Task: estimate the PBE result for zinc-blende InP.
Answer: calculated minimum direct band gap 0.657 eV
In experiments on it, the band gap is 1.35 eV (300 K).

Task: estimate the PBE result for the (11-20) face of F4 Na1 Y1 (R-3m) (5.9 Å film).
Answer: calculated minimum direct band gap 5.939 eV